DFT results

Calculations on the reaction TaO₂I(g) + e⁻ → TaOI(g) + O⁻(g) with ωB97M-V//ωB97X-D3(BJ) (remark: not checked against measurements; a ground state's spin is unsure) yield a thermochemical threshold energy at 0 K of 5.47 eV. Calculations on the gas-phase dissociative ionization e⁻ + AlMe2(OH2) → AlMe(OH2) + CH3⁺ + 2 e⁻ with r2SCAN-D4//ωB97X-D3(BJ) (remark: not checked against measurements) yield a thermochemical threshold energy at 0 K of 12.37 eV. With ωB97M-V//ωB97X-D3(BJ), we obtain for the gas-phase dissociative electron attachment e⁻ + TaMeCl2 → TaCl2 + CH3⁻ (remark: not checked against measurements; a ground state's spin is unsure) a thermochemical threshold energy at 0 K of 3.06 eV. With CCSD(T)//ωB97X-D3(BJ), we obtain for electron-impact ion-pair formation from gas-phase CdF₂ giving CdF⁺ and F⁻ (remark: not checked against measurements) a thermochemical threshold energy at 0 K of 10.12 eV. With r2SCAN-D4//ωB97X-D3(BJ), we obtain for the gas-phase dissociative electron attachment e⁻ + n-C3F7I → C2F5⁻ + CF2I (parent molecule: heptafluoro-1-iodopropane) (remark: not checked against measurements) a thermochemical threshold energy at 0 K of 1.69 eV. Calculations on the AlF₂ + Br⁺ + 2e⁻ channel in the electron ionization of gas-phase AlF₂Br with r2SCAN-D4//ωB97X-D3(BJ) (remark: not checked against measurements) yield a thermochemical threshold energy at 0 K of 16.04 eV. With ωB97M-V//ωB97X-D3(BJ), we obtain for the gas-phase dissociative electron attachment e⁻ + InMePh → InPh + CH3⁻ (remark: not checked against measurements) a thermochemical threshold energy at 0 K of 1.04 eV. With r2SCAN-D4//ωB97X-D3(BJ), we obtain for the gas-phase dissociative ionization e⁻ + SiCl3(acac) → SiCl3⁺ + acac + 2 e⁻ (acac: acetylacetonato) (remark: not checked against measurements) a thermochemical threshold energy at 0 K of 11.91 eV. With CCSD(T)//ωB97X-D3(BJ), we obtain for the gas-phase dissociative electron attachment e⁻ + SnCl2(NH2)2 → SnCl2(NH2) + NH2⁻ (remark: not checked against measurements) a thermochemical threshold energy at 0 K of 2.40 eV. Calculations on the gas-phase dissociative electron attachment e⁻ + SiF(NH2) → SiF⁻ + NH2 with ωB97M-V//ωB97X-D3(BJ) (remark: not checked against measurements) yield a thermochemical threshold energy at 0 K of 3.95 eV. With B2GP-PLYP-D3(BJ)//ωB97X-D3(BJ), we obtain for the gas-phase dissociative ionization e⁻ + Zr(OMe)2 → Zr(OMe)⁺ + OCH3 + 2 e⁻ (remark: not checked against measurements; a ground state's spin is unsure) a thermochemical threshold energy at 0 K of 10.87 eV. Calculations on the fragmentation of an isolated GeH₃(NCO) molecule into GeH₃⁻ and NCO upon electron attachment with r2SCAN-D4//ωB97X-D3(BJ) (remark: not checked against measurements) yield a thermochemical threshold energy at 0 K of 2.41 eV. With ωB97M-V//ωB97X-D3(BJ), we obtain for the gas-phase ion-pair formation e⁻ + GaH2(SiMe3) → GaH2⁻ + SiMe3⁺ + e⁻ (remark: not checked against measurements) a thermochemical threshold energy at 0 K of 7.85 eV. Calculations on the gas-phase dissociative electron attachment e⁻ + Mo(NtBu)2(NH2) → Mo(NtBu)2 + NH2⁻ with ωB97M-V//ωB97X-D3(BJ) (remark: not checked against measurements; a ground state's spin is unsure) yield a thermochemical threshold energy at 0 K of 3.41 eV. With CCSD(T)//ωB97X-D3(BJ), we obtain for the reaction IrF₃(OH)(g) + e⁻ → IrF₂(OH)(g) + F⁻(g) (remark: not checked against measurements) a thermochemical threshold energy at 0 K of 0.34 eV. Calculations on the gas-phase dissociative electron attachment e⁻ + GeH3(OH) → GeH3 + OH⁻ with CCSD(T)//ωB97X-D3(BJ) (remark: not checked against measurements) yield a thermochemical threshold energy at 0 K of 2.50 eV. With r2SCAN-D4//ωB97X-D3(BJ), we obtain for the gas-phase dissociative electron attachment e⁻ + tBuF → CH3CFCH3 + CH3⁻ (parent molecule: tert-butyl fluoride) (remark: not checked against measurements) a thermochemical threshold energy at 0 K of 3.54 eV. Calculations on electron-impact ion-pair formation from gas-phase AlH(NH₂)₂ giving Al(NH₂)₂⁺ and H⁻ with CCSD(T)//ωB97X-D3(BJ) (remark: not checked against measurements) yield a thermochemical threshold energy at 0 K of 9.66 eV. Calculations on the gas-phase ion-pair formation e⁻ + ZnMe(iPr) → ZnMe⁻ + iPr⁺ + e⁻ with PBE0-D3(BJ)//ωB97X-D3(BJ) (remark: not checked against measurements) yield a thermochemical threshold energy at 0 K of 9.12 eV. With PBE0-D3(BJ)//ωB97X-D3(BJ), we obtain for the gas-phase dissociative electron attachment e⁻ + CoCp(PH3) → CoCp⁻ + PH3 (remark: not checked against measurements; a structure keeps a stray imaginary mode) a thermochemical threshold energy at 0 K of 0.80 eV. With r2SCAN-D4//ωB97X-D3(BJ), we obtain for the gas-phase dissociative electron attachment e⁻ + MoPhCl5 → MoCl5⁻ + Ph (remark: not checked against measurements) a thermochemical threshold energy at 0 K of -3.07 eV. Calculations on the gas-phase dissociative ionization e⁻ + GeF4(thf) → GeF4 + THF⁺ + 2 e⁻ (thf: tetrahydrofuran) with r2SCAN-D4//ωB97X-D3(BJ) (remark: not checked against measurements) yield a thermochemical threshold energy at 0 K of 9.57 eV. With CCSD(T)//ωB97X-D3(BJ), we obtain for dissociative electron attachment to gas-phase Au(N₂) giving Au⁻ + N₂ (remark: not checked against measurements) a thermochemical threshold energy at 0 K of -2.26 eV. With ωB97M-V//ωB97X-D3(BJ), we obtain for the gas-phase dissociative electron attachment e⁻ + Rh(CO)(NO) → Rh(CO) + NO⁻ (remark: not checked against measurements; unsure, as CCSD(T) disagrees) a thermochemical threshold energy at 0 K of 1.65 eV. With ωB97M-V//ωB97X-D3(BJ), we obtain for the reaction SiH₂(C₂H₄)(g) + e⁻ → SiH(C₂H₄)(g) + H⁻(g) (remark: not checked against measurements) a thermochemical threshold energy at 0 K of 3.17 eV. Calculations on formation of the C₂HF⁺ fragment ion via e⁻ + CHF=CH → C₂HF⁺ + H + 2e⁻ in the gas phase (parent molecule: 2-fluorovinyl radical) with CCSD(T)//ωB97X-D3(BJ) (remark: not checked against measurements) yield a thermochemical threshold energy at 0 K of 13.22 eV. With r2SCAN-D4//ωB97X-D3(BJ), we obtain for the gas-phase EI fragmentation pathway TaF₅(OH₂) + e⁻ → [TaF₅]⁺ + H₂O + 2e⁻ (remark: not checked against measurements) a thermochemical threshold energy at 0 K of 14.21 eV. With PBE0-D3(BJ)//ωB97X-D3(BJ), we obtain for the gas-phase ion-pair formation e⁻ + GaMe2(NH3) → GaMe2⁻ + NH3⁺ + e⁻ (remark: not checked against measurements) a thermochemical threshold energy at 0 K of 9.69 eV. Calculations on the gas-phase dissociative ionization e⁻ + TaOF → TaF + O⁺ + 2 e⁻ with r2SCAN-D4//ωB97X-D3(BJ) (remark: not checked against measurements) yield a thermochemical threshold energy at 0 K of 21.97 eV. With ωB97M-V//ωB97X-D3(BJ), we obtain for the C⁺ + S + 2e⁻ channel of gas-phase CS electron ionization (remark: not checked against measurements) a thermochemical threshold energy at 0 K of 18.65 eV. Calculations on the gas-phase dissociative electron attachment e⁻ + GaMeI2 → GaI2 + CH3⁻ with B2GP-PLYP-D3(BJ)//ωB97X-D3(BJ) (remark: not checked against measurements) yield a thermochemical threshold energy at 0 K of 2.96 eV. Calculations on the gas-phase ion-pair formation e⁻ + WOCl4(OMe2) → WOCl4⁻ + Me2O⁺ + e⁻ with B2GP-PLYP-D3(BJ)//ωB97X-D3(BJ) (remark: not checked against measurements) yield a thermochemical threshold energy at 0 K of 7.12 eV.